Relaxed structures from a DFT study of the aqueous cleavage of the Si-N bond of SiF2-NH in the ring SiF2NH(SiH2NH)3 (a cluster model of silicon nitride) by water; 3 further explicit waters

They can include metastable forms and fragments. Learned potentials proposed many of the starting structures.

The reactants' complex (2 F, 18 H, 4 N, 4 O and 4 Si atoms, singlet), relaxed in B3LYP-D4 in a continuum of water:
32
pbc="F F F"
F -3.535 1.832 -0.031
Si -1.992 1.412 0.183
F -1.213 2.743 -0.316
N -1.811 1.124 1.837
Si -0.426 0.616 2.779
N 0.543 -0.511 1.922
Si 0.226 -2.17 1.605
N -0.384 -2.372 -0.019
Si -1.771 -1.543 -0.665
N -1.495 0.161 -0.829
O 1.876 -1.301 -1.609
O 2.631 0.714 0.143
O 0.514 0.565 -3.044
O 1.478 2.596 -1.468
H -2.579 1.488 2.409
H -0.979 0.023 4.017
H 0.435 1.776 3.114
H 1.307 -0.089 1.374
H -0.762 -2.599 2.628
H 1.446 -3.005 1.697
H -0.267 -3.319 -0.392
H -2.947 -1.671 0.23
H -2.048 -2.145 -1.987
H -0.934 0.432 -1.648
H 2.256 -0.641 -0.984
H 1.133 -1.702 -1.106
H 2.272 1.471 -0.386
H 3.551 0.942 0.342
H 0.625 0.498 -4.004
H 1.039 -0.18 -2.649
H 0.677 2.912 -1.017
H 1.137 1.943 -2.126

The products' complex (2 F, 18 H, 4 N, 4 O and 4 Si atoms, singlet), relaxed in B3LYP-D4 in a continuum of water:
32
pbc="F F F"
F 3.255 1.267 -1.014
Si 2.359 -0.176 -0.992
F 1.387 -1.673 -1.002
N 1.663 0.195 0.571
Si 1.231 -0.973 1.784
N -0.408 -1.525 1.715
Si -1.808 -0.933 2.523
N -2.786 0.115 1.528
Si -2.288 1.528 0.719
N -1.002 1.082 -0.498
O 1.585 0.317 -2.41
O 3.76 -1.079 -1.136
O 0.217 2.69 -2.555
O -1.263 -1.496 -1.72
H 2.004 1.074 0.963
H 1.385 -0.29 3.09
H 2.122 -2.154 1.714
H -0.598 -2.188 0.959
H -1.31 -0.161 3.684
H -2.706 -2.036 2.933
H -3.662 -0.295 1.195
H -3.385 2.137 -0.052
H -1.591 2.472 1.613
H -0.763 1.824 -1.191
H -0.355 -1.715 -1.423
H 0.958 -0.324 -2.774
H -1.253 0.221 -1.035
H -0.092 0.838 -0.039
H 0.755 3.43 -2.237
H 3.605 -2.033 -1.167
H 0.827 1.913 -2.565
H -1.845 -2.053 -1.181

An intermediate (2 F, 18 H, 4 N, 4 O and 4 Si atoms, singlet), relaxed in B3LYP-D4 in a continuum of water:
32
pbc="F F F"
F 0.039 1.939 -0.892
Si -1.113 0.915 -0.131
F -2.248 2.099 -0.121
N -0.124 0.82 1.278
Si 1.491 1.425 1.417
N 2.656 0.7 0.358
Si 2.797 0.731 -1.362
N 1.707 -0.346 -2.197
Si 0.076 -0.095 -2.763
N -1.09 -0.139 -1.493
O -1.35 -2.545 1.046
O -3.511 0.756 2.882
O -2.431 -0.201 0.666
O 1.135 -2.421 -0.091
H -0.433 0.219 2.04
H 1.525 2.89 1.206
H 1.929 1.114 2.801
H 3.131 -0.1 0.783
H 4.157 0.254 -1.711
H 2.61 2.127 -1.816
H 2.202 -1.063 -2.732
H -0.015 1.169 -3.531
H -0.223 -1.231 -3.67
H -1.689 -0.962 -1.473
H -1.819 -3.27 0.607
H -0.458 -2.507 0.611
H -2.855 1.288 3.361
H -4.234 1.373 2.688
H -2.089 -1.134 0.85
H -2.848 0.153 1.507
H 1.29 -1.689 -0.73
H 1.785 -2.269 0.612

An intermediate (2 F, 18 H, 4 N, 4 O and 4 Si atoms, singlet), relaxed in B3LYP-D4 in a continuum of water:
32
pbc="F F F"
F -1.881 0.429 0.708
Si -1.095 -1.137 1.094
F -0.328 -2.641 1.423
N -0.95 -1.353 -0.632
Si -1.578 -0.31 -1.81
N -0.685 1.302 -1.875
Si -0.792 2.638 -0.607
N 0.238 2.362 0.715
Si 0.033 1.479 2.202
N 0.105 -0.233 1.98
O 2.473 -0.599 0.222
O -2.481 -1.666 1.869
O 2.009 0.703 -2.095
O 1.948 -3.335 0.057
H -0.44 -2.168 -0.969
H -1.299 -0.871 -3.149
H -2.997 0.07 -1.696
H -0.943 1.738 -2.776
H -2.216 2.793 -0.282
H -0.284 3.795 -1.374
H 1.182 2.731 0.582
H -1.212 1.934 2.861
H 1.189 1.85 3.056
H 1.684 -0.391 0.771
H 2.42 -1.576 0.115
H 2.211 0.185 -1.268
H -3.192 -1.01 1.882
H 2.52 -3.918 0.58
H 0.347 1.076 -1.995
H 2.193 0.097 -2.828
H 0.68 -0.76 2.637
H 1.14 -3.216 0.599

An intermediate (2 F, 18 H, 4 N, 4 O and 4 Si atoms, singlet), relaxed in B3LYP-D4 in a continuum of water:
32
pbc="F F F"
F -1.989 0.487 0.36
Si -1.173 -0.772 1.264
F -0.302 -1.919 2.187
N -0.87 -1.583 -0.215
Si -1.445 -1.103 -1.771
N -0.721 0.379 -2.348
Si -0.907 2.016 -1.784
N 0.071 2.394 -0.402
Si -0.187 2.253 1.278
N 0.036 0.526 1.822
O 2.56 -0.217 0.864
O -2.478 -0.947 2.276
O 2.106 -0.212 -1.852
O 2.239 -2.86 1.722
H -0.301 -2.426 -0.177
H -1.037 -2.155 -2.734
H -2.924 -1 -1.778
H -0.542 0.346 -3.356
H -2.31 2.362 -1.476
H -0.414 2.86 -2.898
H 1.029 2.661 -0.641
H -1.51 2.689 1.748
H 0.893 2.978 1.98
H 0.999 0.226 1.496
H 2.573 -1.171 1.103
H 2.43 -0.201 -0.115
H -3.237 -0.391 2.05
H 1.296 -2.66 1.886
H 1.161 0.028 -2.001
H 2.613 0.448 -2.347
H 0.106 0.484 2.848
H 2.236 -3.519 1.011

An intermediate (2 F, 18 H, 4 N, 4 O and 4 Si atoms, singlet), relaxed in B3LYP-D4 in a continuum of water:
32
pbc="F F F"
F -0.565 2.124 1.305
Si -0.192 1.251 -0.089
F 0.146 0.242 -1.498
N -0.767 -0.306 0.741
Si -1.088 -1.768 -0.295
N 0.372 -2.524 -0.76
Si 1.766 -2.016 -1.665
N 2.752 -0.823 -0.871
Si 2.698 0.914 -1.022
N 1.475 1.646 -0.044
O 1.743 -1.136 1.978
O -3.261 0.197 2.074
O -3.872 2.194 0.287
O -1.406 2.035 -0.93
H -1.608 -0.1 1.326
H -1.973 -1.319 -1.382
H -1.808 -2.703 0.597
H 0.521 -3.412 -0.275
H 2.606 -3.233 -1.787
H 1.361 -1.547 -3.006
H 3.668 -1.178 -0.587
H 2.535 1.29 -2.446
H 4.004 1.419 -0.532
H -3.544 0.954 1.502
H 2.167 -0.457 2.525
H 2.158 -1.036 1.095
H -0.012 -0.568 1.411
H -3.183 0.571 2.964
H -2.998 2.222 -0.171
H -3.98 3.074 0.679
H 1.788 2.232 0.729
H -1.503 1.76 -1.854

A reactant or product on its own (2 F, 12 H, 4 N, 1 O and 4 Si atoms, singlet), relaxed in B3LYP-D4 in a continuum of water:
23
pbc="F F F"
N -1.87 -0.026 1.514
Si -1.97 -1.326 0.336
N -0.885 -1.091 -0.978
Si 0.713 -1.73 -1.166
N 1.728 -1.283 0.16
Si 1.996 0.308 0.77
N 1.549 1.45 -0.459
Si 0.15 2.369 -0.67
O -0.945 2.247 0.486
F 0.505 3.934 -0.806
F -0.485 2.059 -2.121
H -1.193 -0.171 2.268
H -2.762 0.22 1.95
H -3.369 -1.317 -0.144
H -1.606 -2.617 0.966
H -1.207 -0.484 -1.733
H 0.731 -3.213 -1.187
H 1.188 -1.213 -2.472
H 2.251 -2.043 0.599
H 1.165 0.621 1.956
H 3.427 0.457 1.127
H 2.203 1.491 -1.247
H -1.313 1.36 0.851
